Calculated properties

Task: estimate the ωB97M-V/SMD//B3LYP-D4 result for the aqueous cleavage of the Nb-O bond of NbO(OH)2-ONbO(OH)2 (a cluster model of Nb2O5) by HF (3 further explicit waters, etchant at 1 mol/L, a path on which the metal first binds the new group) (remark: this method missed its lab check; no saddle was found, so a constrained structure stands in for it; includes the metal's uptake of water; the metal may hold too few waters; forms with a further bridge, which can be much lower, were left out).
Answer: electronic energy of TS2 (Nb-O bond cleavage) relative to the separated reactants -84.5 kJ mol⁻¹

Task: estimate the ωB97M-V/SMD//B3LYP-D4 result for Si–Si bond cleavage in the silicon cluster model SiH$_2$(SiH$_3$)-SiH$_3$ by OH⁻ in the presence of N(CH$_3$)$_4$⁺ in aqueous solution (explicit solvation by 3 extra waters, 1 molar etchant in preassociated form, associative channel) (remark: this method missed its lab check; no saddle was found, so a constrained structure stands in for it).
Answer: electronic energy of TS2 (Si–Si bond cleavage) relative to separated reactants -12.8 kJ mol⁻¹

Task: estimate the ωB97M-V/SMD//B3LYP-D4 result for the aqueous cleavage of the Si-O bond of Si(OH)2-O in the ring Si(OH)2O(Si(OH)2O) (a cluster model of strained SiO2) by HF with H3O⁺ (explicit solvation by 3 extra waters, 1 molar etchant in preassociated form, associative channel) (remark: this method missed its lab check; a structure keeps a stray imaginary mode).
Answer: E$_{el}$(TS2, Si–O breaking and 3 H transfers) − E$_{el}$(separated reactants) -57.3 kJ mol⁻¹

Task: estimate the ωB97M-V/SMD//B3LYP-D4 result for the aqueous oxidation of the Si-C bond of Si(OSiH3)3-CH3 (a cluster model of a low-k organosilicate) by peracetic acid (3 further explicit waters, etchant at 1 mol/L, multistep oxidation) (remark: this method missed its lab check; probably too high, as this functional overestimates saddles with a long O-O bond).
Answer: electronic energy of the second transition state relative to the separated reactants (C-O forms, Si-C breaks, O-O breaks and H transfer) 96.7 kJ/mol

Task: estimate the ωB97M-V/SMD//B3LYP-D4 result for F⁻-mediated splitting of SiH(GeH$_3$)(SiH$_3$)-GeH$_3$ (SiGe model cluster) at its Si–Ge bond under aqueous conditions (associative pathway, 3 additional explicit waters, etchant concentration 1 mol/L) (remark: this method missed its lab check; no saddle was found, so a constrained structure stands in for it).
Answer: electronic energy of TS2 (Si-Ge bond cleavage) relative to the separated reactants 20.4 kJ mol⁻¹

Q: What does ωB97M-V/SMD//B3LYP-D4 give for Si–H bond rupture in aqueous medium with F⁻ as the etching species (SiGe represented by the cluster Si(GeH$_3$)(SiH$_3$)(OH)–H) (associative pathway, 3 additional explicit waters, etchant concentration 1 mol/L) (remark: this method missed its lab check; no saddle was found, so a constrained structure stands in for it)?
A: The electronic energy of TS2 (Si-H bond cleavage) relative to the separated reactants is 27.3 kJ mol⁻¹.

Task: estimate the ωB97M-V/SMD//B3LYP-D4 result for Si-Si bond scission (Si cluster model: SiH$_2$(SiH$_3$)-SiH$_3$, etchant: aqueous HO$_2$⁻, O-O bond unbroken) (associative pathway, 3 additional explicit waters, etchant concentration 1 mol/L) (remark: this method missed its lab check; no saddle was found, so a constrained structure stands in for it).
Answer: electronic energy of TS2 (Si–Si bond cleavage) relative to separated reactants 11.6 kJ mol⁻¹

Task: estimate the ωB97M-V/SMD//B3LYP-D4 result for the hydrolytic cleavage of the B–F bond of [B(OH)F$_2$–F]⁻ by aqueous acid (H$_3$O⁺) (1 M etchant, +3 explicit H2O, dissociative route) (remark: this method missed its lab check; no saddle was found, so a constrained structure stands in for it).
Answer: electronic energy of TS2 (B–O bond formation) relative to separated reactants 20.0 kJ mol⁻¹

Q: What does ωB97M-V/SMD//B3LYP-D4 give for the aqueous SiH$_3$-GeH$_3$ + OH⁻ reaction (Si–Ge cleavage, SiGe cluster model) (associative pathway, 3 additional explicit waters, etchant concentration 1 mol/L) (remark: this method missed its lab check; no saddle was found, so a constrained structure stands in for it)?
A: The electronic energy of TS2 (Si-Ge bond cleavage) relative to the separated reactants is -32.8 kJ mol⁻¹.

Q: What does ωB97M-V/SMD//B3LYP-D4 give for aqueous-phase Ge–H bond breaking by the OH⁻ ion in Ge(GeH$_3$)$_2$F-H (a molecular model of germanium) (associative pathway, 3 additional explicit waters, etchant concentration 1 mol/L) (remark: this method missed its lab check; no saddle was found, so a constrained structure stands in for it)?
A: The electronic energy of TS2 (Ge-H bond cleavage) relative to the separated reactants is 33.1 kJ mol⁻¹.